Simulation summary

r2SCAN run on Zr₃O₃N₂ in Cmc2₁ finished: static dielectric constant ε_0 = 19.1
PBEsol+U run on strontium nickel molybdate (Sr₂NiMoO₆) in I4/m finished: static dielectric constant ε_0 = 22.6
r2SCAN run on Ba4Cu3ScO9 in Pm-3n finished: first-neighbor distance r(Cu–O) = 1.85 Å, first-neighbor distance r(Sc–O) = 2.12 Å, first-neighbor distance r(Ba–O) = 2.81 Å
r²SCAN+U run on ZnIn₂VO₆ in P1 finished: per-axis rms displacement of Zn atoms from equilibrium at 298 K = 0.086 Å, per-axis rms displacement of In atoms from equilibrium at 298 K = 0.069 Å, per-axis rms displacement of V atoms from equilibrium at 298 K = 0.065 Å, per-axis rms displacement of O atoms from equilibrium at 298 K = 0.079 Å
r²SCAN+rVV10 and r²SCAN run on Sn₂O(C₄O₄)·H₂O in C2/m finished: frequency of the most intense IR-active phonon = 1501 1/cm, maximum IR mode intensity = 4862 km/mol, sum of IR intensities = 18690 km/mol, highest polar LO phonon frequency = 3188 1/cm
r2SCAN run on CuVF₆ in P-1 finished: formation energy per atom = -2.66 eV per atom
HSE06 + SOC run on Y3InC in Pm-3m finished: undoped electrical conductivity over relaxation time at 300 K = 13 ×10¹⁸ per Ω m s, undoped electrical conductivity over relaxation time at 600 K = 15 ×10¹⁸ per Ω m s, undoped electrical conductivity over relaxation time at 900 K = 18 ×10¹⁸ per Ω m s
HSE06 + SOC run on hexagonal delafossite copper scandium oxide, p-type conduction finished: Seebeck coefficient α for a doping density of 1e+18/cm³ at 900 K = 878 μV K⁻¹, Seebeck coefficient α for a doping density of 1e+19/cm³ at 900 K = 679 μV K⁻¹, Seebeck coefficient α for a doping density of 1e+20/cm³ at 900 K = 481 μV K⁻¹, Seebeck coefficient α for a doping density of 1e+21/cm³ at 900 K = 281 μV K⁻¹
HSE06 run on lanthanum(III) tungstate (La₂W₃O₁₂) in C2/c finished: electronic contribution to the dielectric constant = 3.54, refractive index n = 1.88, birefringence = 0.041, normal-incidence reflectivity from ε_∞ = 0.094, electronic polarizability = 28.3 Å³ per formula unit
r2SCAN run on V2Cr2C3 in C2/m finished: mean V on-site force constant = 264 N/m, mean Cr on-site force constant = 240 N/m, mean C on-site force constant = 289 N/m
r²SCAN+U run on NaTlNiF₆ in P-31c, temperature: 300 K finished: phonon frequency below which 50% of the heat is carried = 45 1/cm, phonon frequency below which 90% of the heat is carried = 157 1/cm
PBEsol + SOC run on Bi₂AsTe in R-3m finished: maximum phonon energy = 17 meV